DFT results

According to GGA-PBE, cubic perovskite PbTiO$_3$ (started as Pmmm) has a total energy with respect to the Pm$\bar{3}$m structure of 0.00 meV/atom.